Task: estimate the HISS result for the (110) surface plane of Pt3Sn4 in C2/m (slab thickness = 8.0 Å).
Answer: density of states within about 0.2 eV of the Fermi energy 0.410 states/eV per atom

Q: What does DFT (PBEsol) give for the (101) surface plane of Mn2Co4Ga2C in I4/mmm (slab thickness = 16.8 Å)?
A: The density of states within about 0.2 eV of the Fermi energy is 0.737 states/eV per atom, the DOS spin polarization near E_F is -16.00 % and the largest single-site spin moment (m_max) is 2.771 μ_B.

Q: What does HISS give for the (11-20) surface of Mo3Ru2Ni in P-6m2 (8.2 Å film)?
A: The density of states within about 0.2 eV of the Fermi energy is 0.685 states/eV per atom.

Q: What does DFT (r2SCAN) give for the (100) surface plane of Zr8Au in I4/mmm (slab thickness = 19.1 Å)?
A: The density of states within about 0.2 eV of the Fermi energy is 1.175 states/eV per atom.

Task: estimate the DFT (LDA) result for a (100)-oriented slab of VWRu (approximately 8 Å thick, with Ni on the outermost Ru sites).
Answer: density of states within about 0.2 eV of the Fermi energy 1.033 states/eV per atom

Q: What does WC give for a (11-20)-oriented slab of Rh2CoAl (~8 Å thick)?
A: The density of states within about 0.2 eV of the Fermi energy is 1.228 states/eV per atom, the DOS spin polarization near E_F is -14.45 % and the largest single-site spin moment (m_max) is 1.500 μ_B.

Task: estimate the SOGGA result for the (11-20) surface plane of HfTi2C2 in R-3m (slab thickness = 9.4 Å).
Answer: density of states within about 0.2 eV of the Fermi energy 0.755 states/eV per atom

Q: What does DFT (PBEsol) give for Sc5Zn4Al in P4/mmm?
A: The density of states within about 0.2 eV of the Fermi energy is 0.838 states/eV per atom, the isotropic shear modulus μ (Hill approximation) is 48.24 GPa, the Young's modulus E in the Hill approximation is 121.3 GPa, the C11 is 117.4 GPa, the C12 is 64.48 GPa and the C13 is 69.24 GPa.